formula	symmetry	functional	remark	formation energy per atom [eV/atom]
Zr6GaAl	P-6m2	N12	-	-0.32
Ti2As3S	P4mm, No. 99	HSE06	doubtful: it includes the strain energy of another functional's geometry	-0.77
CaNaSCl	R3m	r2SCAN+rVV10	-	-2.20
TaSi2C3	P3m1, No. 156	LDA+SOC	doubtful: it includes the strain energy of another functional's geometry	0.02